DFT results

Within r2SCAN, Rh$_{6}$ScTa [Fm$\bar{3}$m] is found to have a main component V$_{zz}$ of the EFG tensor at Sc of 0.00 ×10²¹ V/m², a main component V$_{zz}$ of the EFG tensor at Ta of 0.00 ×10²¹ V/m², a main component V$_{zz}$ of the EFG tensor at Rh of 3.71 ×10²¹ V/m² and a η$_{Q}$(Rh) of 0.93.
Mg3Zn3Ga [C2/m] was studied in r2SCAN, where its main component V$_{zz}$ of the EFG tensor at Ga equals 6.90 ×10²¹ V/m², its η$_{Q}$(Ga) equals 0.37, its Ga quadrupolar coupling constant C$_{Q}$ (absolute value) equals 28.5 MHz and its frequency of the uppermost Ga NQR line equals 14.6 MHz.
Within r2SCAN+U, Cu$_{3}$O$_{6}$S [P2$_{1}$] is found to have a main component V$_{zz}$ of the EFG tensor at S of 1.88 ×10²¹ V/m², a η$_{Q}$(S) of 0.29, a S quadrupolar coupling constant C$_{Q}$ (absolute value) of 3.16 MHz and a frequency of the uppermost S NQR line of 1.60 MHz.
Within r2SCAN+rVV10, Cl$_{3}$EuFr [P4/mbm] is found to have a main component V$_{zz}$ of the EFG tensor at Fr of 11.6 ×10²¹ V/m², a η$_{Q}$(Fr) of 0.21, a main component V$_{zz}$ of the EFG tensor at Eu of 1.35 ×10²¹ V/m², a η$_{Q}$(Eu) of 0.00, a Eu quadrupolar coupling constant C$_{Q}$ (absolute value) of 29.5 MHz and a frequency of the uppermost Eu NQR line of 8.86 MHz.
Within r2SCAN, cubic As$_{3}$Yb$_{4}$ is found to have a main component V$_{zz}$ of the EFG tensor at As of 6.01 ×10²¹ V/m², a η$_{Q}$(As) of 0.03, an As quadrupolar coupling constant C$_{Q}$ (absolute value) of 45.2 MHz and a frequency of the uppermost As NQR line of 22.6 MHz.
RbPaN2 [R-3m] was studied in r2SCAN, where its main component V$_{zz}$ of the EFG tensor at Rb equals -13.4 ×10²¹ V/m², its η$_{Q}$(Rb) equals 0.00, its Rb quadrupolar coupling constant C$_{Q}$ (absolute value) equals 43.2 MHz, its frequency of the uppermost Rb NQR line equals 21.6 MHz, its main component V$_{zz}$ of the EFG tensor at Pa equals 84.7 ×10²¹ V/m² and its η$_{Q}$(Pa) equals 0.00.
Within r2SCAN, Ag$_{2}$Ga$_{8}$Mg [C2/m] is found to have a main component V$_{zz}$ of the EFG tensor at Mg of -0.86 ×10²¹ V/m², a η$_{Q}$(Mg) of 0.65, a Mg quadrupolar coupling constant C$_{Q}$ (absolute value) of 4.16 MHz, a frequency of the uppermost Mg NQR line of 1.16 MHz, a main component V$_{zz}$ of the EFG tensor at Ag of 4.46 ×10²¹ V/m² and a η$_{Q}$(Ag) of 0.88.
Within r2SCAN, BMn$_{4}$Y [P6/mmm] is found to have a main component V$_{zz}$ of the EFG tensor at B of -0.40 ×10²¹ V/m², a η$_{Q}$(B) of 0.00, a B quadrupolar coupling constant C$_{Q}$ (absolute value) of 0.391 MHz and a frequency of the uppermost B NQR line of 0.195 MHz.